First-principles data

crystal & space group & case & theory & remark & result \\
\hline
Sn5Ge4Si3 & P3m1 & substitutional Bi impurity at the Si site (next to 3 Ge and 1 Sn), 1 in 9 & r2SCAN meta-GGA & doubtful: the moment doesn't fit the electron count, so bands are partly filled on this k-mesh & net spin magnetic moment per cell 0.556 μ_B; maximum spin magnetic moment on a single atom 0.060 μ_B \\
Rh3Ir & I4/mmm & substitutional Mn impurity at the Rh site (site 1 of 2), 1 in 24 & r2SCAN meta-GGA & doubtful & net spin magnetic moment per cell 3.748 μ_B \\
Ba2OsInO6 & Fm-3m & neutral Ba-on-In antisite, 40-atom cell & DFT (PBEsol) & not the ground state & net spin magnetic moment per cell 10.93 μ_B; maximum spin magnetic moment on a single atom 1.458 μ_B \\
RbCaBrI2 & P21/m & Se substituting for Br, 1 in 6 & r2SCAN meta-GGA & - & net spin magnetic moment per cell 1 μ_B \\
Li2InGaS4 & I-4 & Ge substituting for In, 1 in 4 & r2SCAN meta-GGA & - & net spin magnetic moment per cell 1 μ_B; maximum spin magnetic moment on a single atom 0.196 μ_B \\
fergusonite NbYO4 & C2/c & substitutional Na impurity at the Nb site, 1 in 4 & PBEsol+SOC & - & net spin magnetic moment per cell 4 μ_B; maximum spin magnetic moment on a single atom 0.640 μ_B; largest absolute orbital contribution to an atom's magnetic moment 0.006 μ_B \\
WO3 & P-421m & substitutional Re impurity at the W site, 1 in 8 & HISS & doubtful & net spin magnetic moment per cell 0.500 μ_B; maximum spin magnetic moment on a single atom 0.137 μ_B \\
MnAt2 & C2/m & neutral Mn-on-At antisite, 36-atom cell & DFT-LDA & - & net spin magnetic moment per cell 4.043 μ_B; maximum spin magnetic moment on a single atom 4.726 μ_B \\
Ni7Cr & P-6m2 & substitutional Cu impurity at the Ni site (site 1 of 3), 1 in 21 & DFT (PBEsol) & doubtful & net spin magnetic moment per cell 2.779 μ_B \\
SnTl2SrCl6 & R3 & substitutional Pb impurity at the Tl site (site 2 of 2), 1 in 8 & DFT (PBEsol) & - & net spin magnetic moment per cell 1 μ_B; maximum spin magnetic moment on a single atom 0.254 μ_B \\
GaRbCs2F6 & Fm-3m & substitutional Se impurity at the F site, 1 in 18 & r2SCAN meta-GGA & - & net spin magnetic moment per cell 1 μ_B; maximum spin magnetic moment on a single atom 0.614 μ_B \\
Co6TiSi5 & P2/m & neutral Si monovacancy (12-fold site), 48-atom cell & HSE06 hybrid DFT & doubtful & net spin magnetic moment per cell 21.46 μ_B \\
zinc-blende CdTe & F-43m & substitutional Nb impurity at the Cd site, 25% Nb & WC & doubtful: the moment doesn't fit the electron count, so bands are partly filled on this k-mesh & net spin magnetic moment per cell 2.782 μ_B; maximum spin magnetic moment on a single atom 1.575 μ_B \\
TiGeO4 & Cm & neutral H in an interstitial position, 36-atom cell & r2SCAN meta-GGA & - & net spin magnetic moment per cell 1 μ_B; maximum spin magnetic moment on a single atom 0.201 μ_B \\
Hg2K2SO3Cl4 & P21/m & neutral S-on-Hg antisite (next to 2 Cl), 24-atom cell & DFT (PBEsol) & doubtful: the moment doesn't fit the electron count, so bands are partly filled on this k-mesh & net spin magnetic moment per cell 1.5 μ_B; maximum spin magnetic moment on a single atom 0.646 μ_B \\
TaCuRb2Se4 & P-1 & substitutional Cd impurity at the Cu site, 1 in 4 & r2SCAN meta-GGA & - & net spin magnetic moment per cell 1 μ_B; maximum spin magnetic moment on a single atom 0.237 μ_B \\
PrC3O6H3 & R3m & substitutional N impurity at the O site (3-fold site), 1 in 12 & EV93 & - & net spin magnetic moment per cell 3 μ_B; maximum spin magnetic moment on a single atom 1.636 μ_B \\
chalcopyrite AlCuSe2 & I-42d & substitutional Pt impurity at the Cu site, 1 in 8 & vdW-DF-cx & - & net spin magnetic moment per cell 0.982 μ_B; maximum spin magnetic moment on a single atom 0.463 μ_B \\
GaAl5As2Sb4 & P3m1 & Zn substituting for Ga, 1 in 4 & vdW-DF-C09 & doubtful & net spin magnetic moment per cell 0.000 μ_B; maximum spin magnetic moment on a single atom 0.000 μ_B \\
chalcopyrite CdSiAs2 & I-42d & Mn substituting for Cd, 1 in 8 & DFT (PBEsol) & - & net spin magnetic moment per cell 5 μ_B; maximum spin magnetic moment on a single atom 4.067 μ_B \\
Co2As2O7 & P1 & neutral As vacancy (site 1 of 2), 33-atom cell & r2SCAN meta-GGA & not the ground state & net spin magnetic moment per cell 19 μ_B; maximum spin magnetic moment on a single atom 2.948 μ_B \\
Ta2O5 & Pmmn & substitutional Al impurity at the Ta site, 12.5% Al & r2SCAN meta-GGA & doubtful: the moment doesn't fit the electron count, so bands are partly filled on this k-mesh & net spin magnetic moment per cell 1.75 μ_B; maximum spin magnetic moment on a single atom 0.992 μ_B \\
Ga2Ca2O5 & Ima2 & substitutional Co impurity at the Ga site (4-fold site), 12.5% Co & DFT (PBEsol) & - & net spin magnetic moment per cell 4 μ_B; maximum spin magnetic moment on a single atom 2.640 μ_B \\
AlFe2Ge & Fm-3m & substitutional Si impurity at the Ge site, 1 in 8 & DFT (PBEsol) & doubtful & net spin magnetic moment per cell 0.003 μ_B \\